Task: estimate the r²SCAN result for the 96 O atoms in amorphous oxide with a metal composition of In:Ga:Zn = 5:1:3 (pristine, quenched model 2) (remark: not checked against measurements; a learned potential made the glass).
Answer: mean O 1s core-level binding-energy shift in the initial-state approximation for the 3 sites coordinated by 1 Ga and 2 Zn, referenced to the mean of all O sites 0.07 eV, mean O 1s core-level binding-energy shift in the initial-state approximation for the 6 sites coordinated by 2 In and 1 Ga, referenced to the mean of all O sites -0.08 eV, initial-state ⟨ΔE_B⟩ for O 1s (3 sites coordinated by 2 In, 1 Ga and 1 Zn, relative to ⟨E_B⟩ of all O sites) 0.55 eV, mean O 1s core-level binding-energy shift in the initial-state approximation for the 14 sites coordinated by 2 In and 2 Zn, referenced to the mean of all O sites 0.04 eV, mean initial-state O 1s BE shift of the 11 atoms with 3 In nearest neighbors (vs. the overall O mean) -0.39 eV and mean O 1s core-level binding-energy shift in the initial-state approximation for the 3 sites coordinated by 3 In and 1 Ga, referenced to the mean of all O sites 0.30 eV

Task: estimate the ωB97X-D3(BJ) result for gaseous GeMe3(SMe)⁺ (doublet, cation of: (methanethiolato)trimethylgermane).
Answer: charge on the Ge atom from Hirshfeld population analysis (HPA) 0.46 e, Hirshfeld charge q(CH3) of each methyl ligand 0.02 e, Hirshfeld charge on the methanethiolato ligand 0.49 e, Hirshfeld spin population ρ_spin(Ge) 0.02, Hirshfeld spin density on each methyl ligand 0.02 and Hirshfeld spin population on the methanethiolato ligand 0.94

Task: estimate the r²SCAN result for a Zn atom (bonded to 4 O at 1.91 to 2.00 Å) in amorphous oxide with a metal composition of In:Ga:Zn = 4:2:3 (pristine, quenched model 2) (remark: such values missed their lab check; a learned potential made the glass).
Answer: QCC C_Q for Zn-67 20.0 MHz and η (EFG) 0.40

Q: What does r²SCAN give for YAu₃ (Pmmn, no. 59) (relaxed using the r2SCAN functional, a the shortest axis and b the longest)?
A: The ⟨v_F⟩ is 7.71 ×10⁵ m/s.

Q: What does ωB97X-D3(BJ) give for the reactant complex of the gas-phase reaction CoCp(CO) + Si(OH)(NH2)3 → CoH(OSi(NH2)3)Cp(CO) (triplet; second reactant: a molecular model of a silanol on nitride; surface modeled: silicon nitride)?
A: The ΔS(298 K, 1 bar) relative to separated reactants is -174.4 J/(mol K), the Co–N bond length (additional bond between the reactants) is 2.18 Å, the Co-N MBO (additional reactant–reactant bond) is 0.34, the Hirshfeld group charge Q of the atoms originating from the first reactant is -0.15 e and the net spin population (α − β) on the first reactant moiety is 1.95.

Q: What does r2SCAN+rVV10 give for the reaction Si-O + H2 → Si-H + H-O of one molecule with one Si-O bond in organosilicate glass (SiCOH) with 25% of the bridging O atoms replaced by CH₂ (Si₃₂C₁₆O₄₈H₃₂ supercell) (scission of a representative 1.63 Å bond, with 4 O around the attacked silicon and 2 Si subtending 128° at the leaving oxygen) (remark: barely checked against measurements; the glass is a bond-switching model; probably about 0.2 eV too low, to judge by coupled cluster on molecules)?
A: The reaction barrier measured from the free molecule and the empty glass is 2.67 eV and the transition-state energy above the molecule's lowest state beside the bond is 2.76 eV.

Task: estimate the LAK on r2SCAN geometries result for an O atom (bonded to 1 In, 1 Ga and 2 Zn; 3.08 Å from the defect) at an O vacancy holding two H (charge +2; as one H on metal and a hydroxyl; the missing O was bonded to 1 Ga and 2 Zn; nearest metals Ga at 1.8 Å, Zn at 2.5 Å, Zn at 2.8 Å, In at 3.1 Å and Ga at 3.7 Å) in low-density amorphous structure of InGaZnO₄ at 4.75 grams per cubic centimetre (remark: such values missed their lab check; a learned potential made the glass).
Answer: ¹⁷O C_Q 1.65 MHz

Task: estimate the r2SCAN+rVV10 result for an O atom (in C4H11O3Si; bonded to C and Si) of the adsorbed product of the step O-Si(OEt)3* + H2O → O-Si(OH)(OEt)2* + EtOH (earlier: Si(OEt)4 binds at O-H and loses OEt as EtOH) on a-SiO₂ (4.1 OH/nm²) (at a coverage of 0.69/nm²) (remark: one small patch, and a learned potential made the glass; the surface is metastable, as it has a lower form; the product may have lower forms).
Answer: O-C bond distance 1.43 Å, O-Si bond distance 1.61 Å and height h above the top non-H atom of the adsorbate-free slab 2.0 Å

Task: estimate the ωB97M-V//r2SCAN+rVV10 result for the ligand transfer F* + BCl3 → Cl* + BFCl2, which hands Cl to a top Al atom (originally bonded to 3 O and 3 F) on fluorine-passivated α-Al₂O₃(0001) with 15.3 fluorine atoms per nm² (surface unit cell of 1.37 nm²) (remark: not checked against measurements; a surface atom is also pulled from its site; the product has a lower form).
Answer: overall reaction energy, separated reactants to separated products 2.13 eV and E_des of the gaseous product 0.47 eV

Task: estimate the r2SCAN-D4//ωB97X-D3(BJ) result for gaseous Si(nBu)Cl2 (name: butyldichlorosilicon) (remark: this method's mean absolute error is over its lab check's limit).
Answer: adiabatic EA 2.01 eV

Q: What does r2SCAN+rVV10 give for gadolinium-doped Hf₀.₅Zr₀.₅O₂ in the polar Pca2_1 phase, Gd on 6.25% of cation sites with compensating V_O on 1.56% of O sites (uniform cation-plane-crossing switching path through Pbcm (oxygen crosses), (111) film, ε_biax = 0%, one quasirandom Hf₁₅Zr₁₅Gd₂O₆₃ cell) (remark: 4f levels left out)?
A: The volume per cation at the transition state is 33.43 Å3 and the theoretical bandgap (at the transition state) is 3.91 eV.

Task: estimate the HSE06 result for missing O atom near the interface of amorphous ZrO₂ with amorphous Al₂O₃ (a-Al₂O₃ side, 0.5 Å from interface 2, local coordination 2 Al + 1 Zr) (remark: one site in one model).
Answer: net spin magnetic moment in charge state +1 1 Bohr magnetons, shortest Al-Zr distance across the vacancy in charge state +1 3.20 Å and maximum Hirshfeld spin moment on a single atom (Zr), charge state +1 0.38 Bohr magnetons

Task: estimate the r2SCAN-D4//ωB97X-D3(BJ) result for gaseous Ru(CO)4(CNMe) (name: tetracarbonyl(methyl isocyanide)ruthenium) (remark: not checked against measurements).
Answer: vertical ionization energy 7.86 eV, IE_ad 7.00 eV, adiabatic electron affinity (anion is a weakly bound complex of fragments) 0.81 eV and anion VDE (anion is a weakly bound complex of fragments) 2.98 eV

Q: What does r²SCAN give for the coherent twin boundary on (111) in ZnS (F-43m, no. 216) (rotation twin, +2% biaxial in-plane strain (tension positive))?
A: The expansion normal to the fault plane is 0.011 Å and the electron potential-energy step across the fault, towards the cation face is 0.024 eV.

Q: What does r²SCAN give for a free-standing 0.2 nm thick (110) film of NiAl (Pm-3m) (1 atomic layer) (remark: this method missed its lab check on elements' work functions)?
A: The work function is 4.82 eV.

Q: What does PBEsol give for t-ZrO₂ (space group P42/nmc) with 6.25% Y on cation sites, 1.56% compensating V_O and 1.56% uncompensated V_O, each per O site (unstressed, disorder represented by a single Zr₃₀Y₂O₆₂ quasirandom cell) (remark: the same calculation in r2SCAN+rVV10 missed its lab check)?
A: The energy relative to the polar o-phase (Pca2_1) is -9.0 meV per formula unit.

Q: What does HSE06 on r2SCAN geometries give for an O atom (bonded to 2 In and 1 Zn at 1.95 to 2.14 Å) in amorphous In-Ga-Zn oxide (In:Ga:Zn = 1:1:2) (defect-free, quenched sample 3) (remark: such values missed their lab check; a learned potential made the glass)?
A: The ¹⁷O C_Q is 4.18 MHz.

Task: estimate the optB88-vdW//rev-vdW-DF2 result for AlF on IrAl(110) with mixed Al/Ir termination (1.02 nm² surface supercell) (remark: not checked against measurements).
Answer: average adsorption energy per adsorbate at a coverage of 1.0 nm⁻² (negative if bound) -3.09 eV, average adsorption energy per adsorbate at a coverage of 3.9 nm⁻² (negative if bound) -3.03 eV, average adsorption energy per adsorbate at a coverage of 5.9 nm⁻² (negative if bound) -3.01 eV, average adsorption energy per adsorbate at a coverage of 7.8 nm⁻² (negative if bound) -2.93 eV, average adsorption energy per adsorbate at a coverage of 9.8 nm⁻² (negative if bound) -2.80 eV and average adsorption energy per adsorbate at a coverage of 10.8 nm⁻² (negative if bound) -2.69 eV

Task: estimate the harmonic transition-state theory on optB88-vdW//rev-vdW-DF2 result for MoOF₄* + H* → MoOF₃* + HF* on Mo(110) (remark: the same calculation in rev-vdW-DF2 missed its lab check on barriers; the saddle is only one stage's, and another may be higher; DFT didn't follow the whole path).
Answer: base-10 logarithm of the per-site forward rate constant in s⁻¹ at 200 °C and unit coverages -2.8, base-10 logarithm of the per-site forward rate constant in s⁻¹ at 300 °C and unit coverages -0.1, base-10 logarithm of the per-site forward rate constant in s⁻¹ at 400 °C and unit coverages 1.9 and log10 k_b (s⁻¹ per site, unit coverages) at 300 °C 8.3

Task: estimate the PBEsol ΔSCF on r2SCAN+rVV10 geometries result for a Hf atom (in C6H18HfN3; bonded to 3 N, and to 2 O of the surface) of the adsorbed product of the step Hf(NMe2)4 → Hf(NMe2)3* + NMe2* on clean (10-10) surface of wurtzite ZnO (at a coverage of 0.75/nm²) (remark: its lab check passed, but had no case like this; its calibration, in a metal, may not carry over; the product may have lower forms; less sure for a transition metal in a compound).
Answer: Hf 4f7/2 XPS peak position on a binding-energy scale zeroed at the adsorbate-free surface's vacuum level and calibrated with one measured line 20.91 eV

Q: What does DD-RSH-CAM give for interstitial B in cubic Sc2O3 (Ia-3)?
A: The r_min(B–O), charge state q = +3 is 1.47 Å, the r_min(B–O), charge state q = +1 is 1.38 Å, the r_min(B–O), charge state q = 0 is 1.45 Å and the r_min(B–O), charge state q = -1 is 1.50 Å.

Q: What does transition-state theory on rev-vdW-DF2//r2SCAN+rVV10 give for the reaction Ru(tmm)(CO)3 → C7H5O3Ru* + H* (by C-H scission; Ru(tmm)(CO)3 = tricarbonyl(trimethylenemethane)ruthenium) at a full inhibitor layer of acetylacetone (enol) (bound by Hacac → C5H7O2* + ½ H2; 2.7 per nm²) on bare (110) face of tungsten (in-plane cell area 1.48 nm², pressure of the gas 10 Pa) (remark: not checked against measurements; assumes that the H is carried off; from a constrained structure, not a true saddle; the top may be a constrained point on the way into the layer; with estimated vibrations)?
A: The log10 of net reaction events per site per second at 150 °C, disregarding competing reactions is -30.6, the log10 of net reaction events per site per second at 250 °C, disregarding competing reactions is -25.5 and the log10 of net reaction events per site per second at 350 °C, disregarding competing reactions is -22.0.

Task: estimate the transition-state theory on rev-vdW-DF2//r2SCAN+rVV10 result for the reaction O-H* + Hf(NMe2)4 → O-Hf(NMe2)3* + HNMe2 (Hf(NMe2)4 = tetrakis(dimethylamido)hafnium) at a full inhibitor layer of aniline (bound by aniline + OH* → C6H6N* + H2O; 2.7 per nm²), less one molecule per cell, on OH-terminated a-MoO₃ (4.1 OH/nm²) as a model for molybdenum native oxide (in-plane cell area 1.46 nm², pressure of the gas 10 Pa) (remark: not checked against measurements; from a constrained structure, not a true saddle; one patch of a glass that a learned potential made; the true top may be higher; with estimated vibrations).
Answer: Arrhenius activation energy for reaction from the adsorbed state (250 °C) 0.39 eV, log10 of the rate constant from the adsorbed state in s⁻¹ at 250 °C 9.3, log10 of the reverse rate constant in s⁻¹ at 250 °C -0.4 and log10 of the reaction probability at 250 °C 0.0

Task: estimate the RPBE result for Mn at the symmetric Σ9 (221)[1-10] tilt GB in Ir (fcc) (solute coverage of 1.13 nm⁻²) (remark: the same calculation in r2SCAN missed its lab check).
Answer: minimum segregation energy over all sites, relative to the most stable bulk Ir site (negative if bound) -0.10 eV